Computed values

compound & symmetry & case & theory & remark & result \\
\hline
MoP (molybdenum phosphide) & P6$_{3}$/mmc & neutral $\mathrm{P_{i}}$ defect, +1% biaxial strain in the (0001) plane, 36-atom supercell & DFT (PBEsol) & - & largest displacement magnitude among host-lattice atoms 0.925 Å \\
Cr$_{5}$B$_{2}$P & Fmmm & $\mathrm{Mo_{Cr}}$ defect (9-fold site), substitution level 1/20 & MS-PBEl & doubtful: it includes the strain energy of another functional's geometry & substitutional energy 0.03 eV \\
silver zinc aluminum selenide AgZn$_{2}$AlSe$_{4}$ & Pm & - & hybrid DFT (HSE06) & - & a 6.769 Å; b-axis lattice constant 4.007 Å; c 7.139 Å; density ρ 4.987 g/cm3; mean nearest-neighbor separation 2.425 Å; average nearest-neighbor distance around Ag (CN = 4) 2.608 Å \\
Li$_{4}$BaBi$_{2}$ intermetallic & R-3m & (10-10) surface plane, film thickness 5.6 Å & DFT (PBEsol) & doubtful: the cells may differ in a second way, such as a distortion that only some of them made, so their differences needn't come from the stated change & CBM depth below vacuum 2.61 eV \\
MgCd2Hg2S5 & I-4m2 & - & OFR2 & - & effective mass of electrons 0.11 m0 \\
yttrium silver tin telluride YAgSnTe$_{3}$ & P2$_{1}$/m & (110) surface plane, film thickness 7.6 Å & hybrid DFT (HSE06) & - & calculated energy band gap 1.56 eV \\
Ca$_{4}$GeP & P4/mmm & $\mathrm{Sc_{Ca}}$ defect, substitution level 1/16 & DFT-LDA & doubtful: it includes the strain energy of another functional's geometry & substitutional energy 0.55 eV \\
BeZnSe2 & Pmc21 & (010) surface, 19.8 Å film & MACE-MPA-0 (machine-learned potential) & - & surface energy σ 0.34 J m⁻² \\